the reaction CH3CH2CH3* → CH3CHCH3* + H* on Ni/Si-terminated NiSi(111) by rev-vdW-DF2 -> length of the breaking C-H bond in the transition state 1.51 Å, abs(ν_imag) at the TS, rigid slab 1173 1/cm, transition-state net Bader charge of the adsorbate -0.33 e, change in forward activation energy on including zero-point energy -0.15 eV
surface reaction CH3CH_ads → CH3C_ads + H_ads on single-crystal Ir(211) by rev-vdW-DF2 -> length of the breaking C-H bond in the transition state 1.38 Å, abs(ν_imag) at the TS, rigid slab 494 1/cm, transition-state net Bader charge of the adsorbate -0.13 e, change in forward activation energy on including zero-point energy -0.12 eV
Langmuir–Hinshelwood step cyclo[C(CHCH)CHCHCHCHCH](a) + O(a) → cyclo[C(CHC)CHCHCHCHCH](a) + OH(a) over Ru(10-15) by rev-vdW-DF2 -> length of the breaking C-H bond in the transition state 1.25 Å, H–O distance in the transition state, forming bond 1.35 Å, abs(ν_imag) at the TS, rigid slab 1032 1/cm, transition-state net Bader charge of the adsorbate -1.46 e, change in forward activation energy on including zero-point energy -0.11 eV
*CH2C(O)O + *O → *CHC(O)O + *OH on Rh(111) by rev-vdW-DF2 -> length of the breaking C-H bond in the transition state 1.50 Å, H–O distance in the transition state, forming bond 1.15 Å, abs(ν_imag) at the TS, rigid slab 1200 1/cm, transition-state net Bader charge of the adsorbate -1.26 e, change in forward activation energy on including zero-point energy -0.18 eV
*CH2CN + *O → *CHCN + *OH on Co(0001) by rev-vdW-DF2 -> length of the breaking C-H bond in the transition state 1.47 Å, H–O distance in the transition state, forming bond 1.24 Å, abs(ν_imag) at the TS, rigid slab 1478 1/cm, transition-state net Bader charge of the adsorbate -1.65 e, change in forward activation energy on including zero-point energy -0.15 eV
surface reaction CH2CHC_ads → CHCHC_ads + H_ads on single-crystal Ni(111) by rev-vdW-DF2 -> length of the breaking C-H bond in the transition state 1.71 Å, abs(ν_imag) at the TS, rigid slab 829 1/cm, transition-state net Bader charge of the adsorbate -0.69 e, change in forward activation energy on including zero-point energy -0.15 eV
the reaction CCHCHCHC* → CCHCHCC* + H* on Mo(110) by rev-vdW-DF2 -> length of the breaking C-H bond in the transition state 1.45 Å, abs(ν_imag) at the TS, rigid slab 775 1/cm, transition-state net Bader charge of the adsorbate -2.10 e, change in forward activation energy on including zero-point energy -0.14 eV
reaction Co(Me-amd)2* → Co(CH3NC(CH2)NCH3)(Me-amd)* + H* on Si-terminated CoSi2(111), Me-amd: N,N'-dimethylacetamidinate by rev-vdW-DF2 -> length of the breaking C-H bond in the transition state 1.46 Å, abs(ν_imag) at the TS, rigid slab 1105 1/cm, transition-state net Bader charge of the adsorbate -1.76 e, change in forward activation energy on including zero-point energy -0.19 eV
bond-breaking step that turns adsorbed CH3CH(CH3)NCCH3 into adsorbed CH3CH(CH3)NCCH2 plus hydrogen adatom on Al/Ni-terminated NiAl(110) by rev-vdW-DF2 -> length of the breaking C-H bond in the transition state 1.44 Å, abs(ν_imag) at the TS, rigid slab 835 1/cm, transition-state net Bader charge of the adsorbate -1.44 e, change in forward activation energy on including zero-point energy -0.15 eV
loss of one H atom from adsorbed CH3NH to the surface, forming CH2NH* and H*, on Si-terminated MoSi2(112) in the tetragonal phase by rev-vdW-DF2 -> length of the breaking C-H bond in the transition state 1.80 Å, abs(ν_imag) at the TS, rigid slab 629 1/cm, transition-state net Bader charge of the adsorbate -0.78 e, change in forward activation energy on including zero-point energy -0.14 eV
loss of one H atom from adsorbed CH2OH to the surface, forming CHOH* and H*, on Si-terminated WSi2(112) in the tetragonal phase by rev-vdW-DF2 -> length of the breaking C-H bond in the transition state 1.91 Å, abs(ν_imag) at the TS, rigid slab 577 1/cm, transition-state net Bader charge of the adsorbate -0.96 e, change in forward activation energy on including zero-point energy -0.18 eV
*C2H5 + *O → *CH3CH + *OH on W(110) by rev-vdW-DF2 -> length of the breaking C-H bond in the transition state 1.58 Å, H–O distance in the transition state, forming bond 1.22 Å, abs(ν_imag) at the TS, rigid slab 1384 1/cm, transition-state net Bader charge of the adsorbate -1.51 e, change in forward activation energy on including zero-point energy -0.13 eV
CH3CCH(ads) → CH3CC(ads) + H(ads) on Al-terminated Al3Ti(110) by rev-vdW-DF2 -> length of the breaking C-H bond in the transition state 1.70 Å, abs(ν_imag) at the TS, rigid slab 797 1/cm, transition-state net Bader charge of the adsorbate -2.37 e, change in forward activation energy on including zero-point energy -0.18 eV
the reaction CHC* → C2* + H* on Al-terminated Al3Ta(110) by rev-vdW-DF2 -> length of the breaking C-H bond in the transition state 1.82 Å, abs(ν_imag) at the TS, rigid slab 680 1/cm, transition-state net Bader charge of the adsorbate -2.84 e, change in forward activation energy on including zero-point energy -0.15 eV
bond-breaking step that turns adsorbed CHNH into adsorbed CNH plus hydrogen adatom on Al/Rh-terminated RhAl(110) by rev-vdW-DF2 -> length of the breaking C-H bond in the transition state 1.57 Å, abs(ν_imag) at the TS, rigid slab 782 1/cm, transition-state net Bader charge of the adsorbate -0.70 e, change in forward activation energy on including zero-point energy -0.17 eV
CHCHCH(ads) → CHCHC(ads) + H(ads) on Al-terminated RuAl(100) by rev-vdW-DF2 -> length of the breaking C-H bond in the transition state 1.80 Å, abs(ν_imag) at the TS, rigid slab 751 1/cm, transition-state net Bader charge of the adsorbate -2.58 e, change in forward activation energy on including zero-point energy -0.14 eV
C2H6(ads) → C2H5(ads) + H(ads) on Al-terminated θ-phase CuAl2(001) by rev-vdW-DF2 -> length of the breaking C-H bond in the transition state 1.50 Å, abs(ν_imag) at the TS, rigid slab 1331 1/cm, transition-state net Bader charge of the adsorbate -0.86 e, change in forward activation energy on including zero-point energy -0.16 eV
the reaction CH3CNCH3* → CH3NCCH2* + H* on Al/Sc-terminated Al3Sc(111) by rev-vdW-DF2 -> length of the breaking C-H bond in the transition state 1.57 Å, abs(ν_imag) at the TS, rigid slab 1069 1/cm, transition-state net Bader charge of the adsorbate -1.94 e, change in forward activation energy on including zero-point energy -0.16 eV
surface reaction OCHNCHO_ads → OCHNCO_ads + H_ads on single-crystal Cu(111) by rev-vdW-DF2 -> length of the breaking C-H bond in the transition state 1.70 Å, abs(ν_imag) at the TS, rigid slab 656 1/cm, transition-state net Bader charge of the adsorbate -0.78 e, change in forward activation energy on including zero-point energy -0.21 eV
reaction Ni(Cp)* → Ni(cyclo[CCHCHCHCH])* + H* on Si-terminated NiSi2(111) by rev-vdW-DF2 -> length of the breaking C-H bond in the transition state 1.73 Å, abs(ν_imag) at the TS, rigid slab 1088 1/cm, transition-state net Bader charge of the adsorbate -1.12 e, change in forward activation energy on including zero-point energy -0.20 eV
bond-breaking step that turns adsorbed CH2CN into adsorbed CHCN plus hydrogen adatom on N/Ti-terminated TiN(100) by rev-vdW-DF2 -> length of the breaking C-H bond in the transition state 1.53 Å, abs(ν_imag) at the TS, rigid slab 1129 1/cm, transition-state net Bader charge of the adsorbate -0.70 e, change in forward activation energy on including zero-point energy -0.14 eV
reaction Ti(C6H6)2* → Ti(cyclo[CCHCHCHCHCH])(C6H6)* + H* on Si-terminated C54-TiSi2(111) by rev-vdW-DF2 -> length of the breaking C-H bond in the transition state 1.43 Å, abs(ν_imag) at the TS, rigid slab 858 1/cm, transition-state net Bader charge of the adsorbate -0.37 e, change in forward activation energy on including zero-point energy -0.17 eV
the reaction CH2CH* → C2H2* + H* on Si-terminated PtSi(011) (axes b < a < c) by rev-vdW-DF2 -> length of the breaking C-H bond in the transition state 1.39 Å, abs(ν_imag) at the TS, rigid slab 901 1/cm, transition-state net Bader charge of the adsorbate -1.03 e, change in forward activation energy on including zero-point energy -0.16 eV
reaction Ir(Me-amd)(CO)2* → Ir(CH3NC(CH3)NCH2)(CO)2* + H* on Al/Ir-terminated IrAl(110), Me-amd: N,N'-dimethylacetamidinate by rev-vdW-DF2 -> length of the breaking C-H bond in the transition state 1.79 Å, abs(ν_imag) at the TS, rigid slab 627 1/cm, transition-state net Bader charge of the adsorbate -0.64 e, change in forward activation energy on including zero-point energy -0.20 eV